We ran DFT (r2SCAN) on monoclinic Pt3Au7 (space group C2/m) and found that its magnetization M is 0.0 μB/atom.
When orthorhombic HfTa2B2 (space group Immm) is calculated with DFT (r2SCAN), the magnetization M is 0.0 μB/atom.
When hexagonal OsSb (space group P63/mmc) is calculated with DFT (r2SCAN), the magnetization M is 0.0 μB/atom.
When cubic Cd7ZnTe8 (space group F-43m) is calculated with r2SCANh, the magnetization M is 0.0 μB/atom.
We ran DFT (r2SCAN) on Y15CrO16(O2)8 (space group Cm) (remark: the magnetic order is undecided) and found that its magnetization M is 0.1 μB/atom.
We ran r2SCAN+rVV10 on orthorhombic Ba3Zn4 (space group Cmcm) and found that its magnetization M is 0.0 μB/atom.
We ran HSE06+D3 on triclinic Au3(NO2)4(NO3)16As (space group P-1) and found that its magnetization M is 0.0 μB/atom.
We ran r2SCAN+rVV10 on hexagonal HfMo31S64 (space group P-6m2) and found that its magnetization M is 0.0 μB/atom.